Computed values

[r²SCAN] CsCl-structured NiAl(110) on both sides of 3.4 N atoms per square nanometre, listed from the bottom up, close-packed rows parallel (remark: an idealized interface): mean Bader net charge q of the N atoms in the interfacial layer = -2.31 e, min. N-Al interatomic distance, d_min = 1.93 Å, min. N-Ni interatomic distance, d_min = 1.89 Å
[r²SCAN] the fcc Ir(111) / 12.1 N atoms per nm² / fcc Ir(111) junction, listed from the bottom up, close-packed rows parallel, the two leads aligned (remark: an idealized interface): mean Bader net charge q of the N atoms in the interfacial layer = -0.87 e, min. N-Ir interatomic distance, d_min = 1.96 Å
[r²SCAN] the fcc Rh(111) / about 10 Å of melt-quenched TiN / fcc Rh(111) junction, the lowest in energy of 3 small samples, listed from the bottom up, close-packed rows parallel, the two leads twinned (remark: a learned potential made the glass; the film is partly ordered): mean Bader net charge q of the N atoms in the interfacial layer = -1.58 e, mean Bader net charge q of the Ti atoms in the interfacial layer = 1.80 e
[r²SCAN] bcc W(110)/N (7 at./nm²)/fcc Cu(111) stack, listed from the bottom up, matched at 14:18 surface cells, strained by up to 1.3%, each crystal's close-packed rows turned from the last one's by 6° (remark: an idealized interface; a lower structure may exist): mean Bader net charge q of the N atoms in the interfacial layer = -1.39 e, min. N-Cu interatomic distance, d_min = 1.89 Å, min. N-W interatomic distance, d_min = 2.00 Å
[r²SCAN] CsCl-structured RuAl(110) on both sides of 3.2 N atoms per square nanometre, listed from the bottom up, close-packed rows parallel (remark: an idealized interface; a lower structure may exist): mean Bader net charge q of the N atoms in the interfacial layer = -1.76 e, min. N-Al interatomic distance, d_min = 1.84 Å, min. N-Ru interatomic distance, d_min = 2.08 Å